* a-InGaZnO4 model prepared by cooling at 270 K/ps, O atom (bonded to 2 Ga and 2 Zn; 2.70 Å from the defect) at an O vacancy (charge 0; the missing O was bonded to 1 In and 3 Zn; nearest metals In at 1.4 Å, Zn at 1.7 Å, Zn at 2.1 Å, Zn at 2.4 Å and Ga at 3.7 Å): HSE06 on r²SCAN geometries (remark: such values missed their lab check; a learned potential made the glass) oxygen-17 quadrupolar coupling C_Q -2.68 MHz
* amorphous In-Zn oxide (In:Zn = 1:3), O atom (bonded to 1 In and 3 Zn; 2.47 Å from the defect) at interstitial H (charge -1; as H on metal; nearest metals Zn at 1.6 Å, Zn at 1.8 Å, Zn at 1.8 Å, Zn at 2.5 Å and Zn at 3.3 Å): r²SCAN (remark: such values missed their lab check; a learned potential made the glass; usually not the lowest form at this charge) oxygen-17 quadrupolar coupling C_Q 1.74 MHz, electric-field-gradient (EFG) asymmetry η 0.71
* amorphous In-Ga-Zn oxide (In:Ga:Zn = 5:1:3), O atom (neighbours In at 2.13 Å (which has 5 O), Zn at 2.14 Å (5 O), In at 2.19 Å (6 O), In at 2.41 Å (6 O); 3.87 Å from the defect) at interstitial H (charge -1; as H on metal; nearest metals In at 2.0 Å, In at 2.1 Å, In at 2.3 Å, Zn at 2.8 Å and Ga at 3.4 Å): HSE06 on r²SCAN geometries (remark: such values missed their lab check; a learned potential made the glass; usually not the lowest form at this charge; the sign means little, as η is near 1) oxygen-17 quadrupolar coupling C_Q -1.18 MHz, electric-field-gradient (EFG) asymmetry η 0.88
* a-InGaZnO (In:Ga:Zn = 5:1:6), O atom (bonded to 2 In and 2 Zn; 3.77 Å from the defect) at interstitial H (charge -1; as a hydroxyl; nearest metals Zn at 2.3 Å, Zn at 2.3 Å, Zn at 2.5 Å, In at 2.6 Å and Ga at 2.7 Å): HSE06 on r²SCAN geometries (remark: such values missed their lab check; a learned potential made the glass; it may ionize in a larger cell; metals trap two of the electrons, and in HSE06 such forms are almost never as stable as charge +1; includes a lasting rearrangement of the glass; the sign means little, as η is near 1) oxygen-17 quadrupolar coupling C_Q -0.97 MHz
* amorphous In-Ga oxide (In:Ga = 2:1), O atom (bonded to 3 In and 1 Ga; 3.86 Å from the defect) (the higher in coupling of 2 such) at interstitial H (charge -1; as a hydroxyl; nearest metals Ga at 2.3 Å, In at 2.6 Å, Ga at 2.7 Å, In at 3.0 Å and Ga at 3.5 Å): LAK on r²SCAN geometries (remark: such values missed their lab check; a learned potential made the glass; it may ionize in a larger cell; metals trap two of the electrons, and in HSE06 such forms are almost never as stable as charge +1; includes a lasting rearrangement of the glass) oxygen-17 quadrupolar coupling C_Q 2.86 MHz
* a-InGaZnO (In:Ga:Zn = 3:1:1), O atom (bonded to 3 In; 2.07 Å from the defect) at interstitial H (charge +1; as a hydroxyl; nearest metals In at 2.6 Å, In at 2.7 Å, Zn at 2.9 Å, In at 2.9 Å and In at 3.1 Å): HSE06 on r²SCAN geometries (remark: such values missed their lab check; a learned potential made the glass) oxygen-17 quadrupolar coupling C_Q 5.65 MHz
* a-InGaZnO (In:Ga:Zn = 1:2:1), O atom (bonded to 1 In and 2 Ga; 2.53 Å from the defect) at interstitial H (charge -1; as H on metal; nearest metals Ga at 1.5 Å, Ga at 2.7 Å, In at 2.8 Å, Ga at 3.0 Å and Ga at 3.0 Å): LAK on r²SCAN geometries (remark: such values missed their lab check; a learned potential made the glass; usually not the lowest form at this charge; includes a lasting rearrangement of the glass) oxygen-17 quadrupolar coupling C_Q 6.31 MHz
* a-Ga-Zn-O (cation ratio Ga:Zn = 1:5), O atom (bonded to 4 Zn; 2.70 Å from the defect) at an O vacancy holding two H (charge 0; as two H on metals; the missing O was bonded to 4 Zn; nearest metals Zn at 1.7 Å, Zn at 1.8 Å, Zn at 2.8 Å, Zn at 2.9 Å and Zn at 3.7 Å): r²SCAN (remark: such values missed their lab check; a learned potential made the glass) oxygen-17 quadrupolar coupling C_Q 1.39 MHz, electric-field-gradient (EFG) asymmetry η 0.84
* a-InGaZnO (In:Ga:Zn = 1:1:4), O atom (bonded to 2 In and 2 Zn; 3.21 Å from the defect) at interstitial H (charge +1; as a hydroxyl; nearest metals Zn at 2.5 Å, In at 2.6 Å, Ga at 2.7 Å, In at 2.8 Å and Zn at 2.9 Å): r²SCAN (remark: such values missed their lab check; a learned potential made the glass) oxygen-17 quadrupolar coupling C_Q -1.68 MHz, electric-field-gradient (EFG) asymmetry η 0.88
* a-In-Ga-O (cation ratio In:Ga = 1:1), O atom (bonded to 2 In and 1 Ga at 1.86 to 2.14 Å), sample 1, generated by quenching, no defect introduced: r²SCAN (remark: such values missed their lab check; a learned potential made the glass) oxygen-17 quadrupolar coupling C_Q 4.81 MHz, electric-field-gradient (EFG) asymmetry η 0.39
* a-In-Ga-O (cation ratio In:Ga = 1:2), O atom (bonded to 2 In and 1 Ga at 1.93 to 2.15 Å), sample 1, generated by quenching, no defect introduced: r²SCAN (remark: such values missed their lab check; a learned potential made the glass) oxygen-17 quadrupolar coupling C_Q -2.98 MHz, electric-field-gradient (EFG) asymmetry η 0.52
* a-InGaZnO (In:Ga:Zn = 4:1:1), O atom (bonded to 3 In and 1 Ga; 2.70 Å from the defect) at an O vacancy (charge +2; the missing O was bonded to 3 In and 1 Ga; nearest metals In at 2.2 Å, In at 2.4 Å, Ga at 2.6 Å, In at 2.8 Å and In at 3.8 Å): r²SCAN (remark: such values missed their lab check; a learned potential made the glass) oxygen-17 quadrupolar coupling C_Q 3.76 MHz, electric-field-gradient (EFG) asymmetry η 0.67